Crystal; Symmetry; Case; Functional; Remark; Electron band mass [m0]
HfTiFe3Sb2; R3m; -; PBEsol; doubtful; 2.44
Be2Mg3Se2Te3; R3m; +2% biaxial strain in the (0001) plane; SCAN+rVV10; -; 0.25
Ag2 Se2 Sr1; C2/c; fixed SrAg2Te2 cell; HSE06; -; 0.19
Ga3Al5Sb7As; R3m; -; BEEF-vdW; doubtful: the gap is so narrow that the bands may be inverted; 0.04
SrMgYTaO6; F-43m; on the lattice of BaMgYTaO6; optB86b-vdW; -; 0.88
aluminium monotelluride (AlTe); C2/m; -; r²SCAN; -; 0.45
O5 Sc2 Sr2; P4/mmm; fixed Sr2Lu2O5 cell; v2-sregTM; -; 0.79
cubic monocalcium silicate perovskite; -; under 9 GPa pressure; PBEsol; -; 0.41